r²SCAN on HSE06 geometries predicts that a pair made of Hf at the Ge position and F at the O position in alpha-quartz GeO<sub>2</sub> (charge 0, spin 1/2, about C1 symmetry, nucleus: Ge with 3 O at 1.75 to 1.77 Å, with the most spin) (remark: this charge is never the stable one; the sign means little, as η is near 1) has a ⁷³Ge NQCC (eQV_zz/h) of 15.7 MHz.